Simulation summary

compound; case; theory; remark; result
densified amorphous SiO2; reaction Si-O + NH3 → Si-NH2 + H-O of one molecule with one Si-O bond, at one 1.62 Å bond picked as typical, with the attacked Si bonded to 4 O, and the leaving O to 2 Si at an angle of 125° to the bond; PBE0-D3(BJ) on r2SCAN+rVV10 geometries; "barely checked against measurements; the glass is a bond-switching model; other bonds change too; probably about 0.2 eV too low, to judge by coupled cluster on molecules; includes the molecule's move from another atom, where it may react more easily; a higher saddle may lie on the way"; E_a (from the molecule's lowest state next to the bond) 1.66 eV
(2×1) Ge(100) with one fluorine atom chemisorbed on each atom of the surface dimers; etch step (*Ge)2(*GeF)GeF + HCl(g) → (*Ge)2GeClF + *GeHF (HCl breaking the Ge-Ge dimer bond), 1.28 nm² surface cell; HSE06-D3(BJ)//r2SCAN+rVV10 with a ωB97M-V cluster correction; r2SCAN+rVV10 missed its lab check on barriers; "ΔE‡ relative to the adsorbed reactants 1.26 eV; relative TS energy (separated reactants = 0) 0.96 eV; reverse activation barrier 2.02 eV; overall activation energy (maximum energy increase from any state to any subsequent state) 1.26 eV"